{"compound": "rutile-phase TiO2 doped substitutionally with 1 Nd in place of Ti and interstitially with 1 H per 8 formula units", "system": "stress-free P1 cell, most stable atomic arrangement found, axes from the ideal rutile unit cell (a ≤ b)", "method": "DFT (PBEsol)", "remark": "not checked against measurements; the rutile cell is partly reconstructed; undoped rutile TiO2 comes out much too soft; includes local shifts around the defects", "polar displacement parallel to a averaged over titanium sites [Å]": 0.096, "polar displacement parallel to b averaged over titanium sites [Å]": 0.084, "avg. Ti polar shift ∥ c [Å]": 0.001}